Computed values

[r²SCAN] TiNbAlC (P63mc): atomic volume = 14.2 A^3/atom